Calculated properties

[LDA] RuCu8 in I4/mmm (remark: doubtful: it includes the strain energy of another functional's geometry): heat of formation = 0.2 eV atom⁻¹
[PBEsol] CdNa2GeSe3Te in Cm, no. 8: heat of formation = -0.6 eV atom⁻¹
[r2SCAN] Zn7S3SeTe3 in R3m, no. 160: heat of formation = -0.4 eV atom⁻¹
[PBEsol] InSr in Pm-3m, no. 221: heat of formation = -0.5 eV atom⁻¹
[vdW-DF-C09] Ca2CPNIBr in Pm, no. 6 (remark: doubtful: it includes the strain energy of another functional's geometry): heat of formation = -1.3 eV atom⁻¹
[r2SCAN] WAu8 in I4/mmm (remark: doubtful: it includes the strain energy of another functional's geometry): heat of formation = 0.3 eV atom⁻¹
[r2SCAN] In2Pt in I4/mcm: heat of formation = -0.5 eV atom⁻¹
[MACE-MPA-0 (machine-learned potential)] In9Ir2Ba in P6/mmm, no. 191: heat of formation = -0.3 eV atom⁻¹